* hydroxylated α-cristobalite SiO2(101) (single silanols, 4.9 OH/nm²), surface O atom (bonded to H and Si, and to Sc of the adsorbate; 0.2 Å above the adsorbate-free surface's top heavy atom) beside intact adsorbed ScCp3, at a coverage of 0.61/nm²: HSE06 ΔSCF on r2SCAN+rVV10 geometries (remark: its lab check passed, but had no case like this; partly dissociated, with a bond stretched by over 18%) core-level O 1s binding energy (from the vacuum level of the adsorbate-free surface, calibrated to one measured line) 538.93 eV, core-level O 1s binding-energy shift (relative to the substrate's own line) 0.98 eV
* clean m-HfO2(-111), O atom (in OH; bonded to H, and to Hf of the surface; accepting an H bond from O) of reacted H2O (split into OH (on Hf) and H (on O)), at a coverage of 0.76/nm²: HSE06 ΔSCF on r2SCAN+rVV10 geometries (remark: its lab check passed, but had no case like this; other products may be lower) core-level O 1s binding energy (from the vacuum level of the adsorbate-free surface, calibrated to one measured line) 536.07 eV, core-level O 1s binding-energy shift (relative to the substrate's own line) 0.58 eV
* amorphous Al2O3 surface with OH at an areal density of 7.2 nm⁻², surface O atom (bonded to H and 2 Al; donating an H bond to Cl; 2.5 Å below the adsorbate-free surface's top heavy atom) beside intact adsorbed HfCl4, at a coverage of 0.90/nm²: r2SCAN ΔSCF on r2SCAN+rVV10 geometries (remark: its lab check passed, but had no case like this; one small patch, and a learned potential made the glass; the surface is metastable, as it has a lower form; a bond of the surface opens) core-level O 1s binding energy (from the vacuum level of the adsorbate-free surface, calibrated to one measured line) 538.24 eV, core-level O 1s binding-energy shift (relative to the substrate's own line) 2.20 eV, initial-state part of the O 1s shift (relative to the substrate's own line) 1.59 eV, final-state (screening) part of the O 1s shift (relative to the substrate's own line) 0.61 eV